Calculated properties

Compound  Space group  System  Functional  Surface energy [J/m2]
Zr2Pt2AlBi  I-42d, tetragonal  (110) surface plane, 6.7 Å film  r2SCAN  1.72
Y-Ru-Cu compound Y$_5$RuCu$_4$  No. 123  (110) surface, 4.8 Å film  r2SCAN  1.16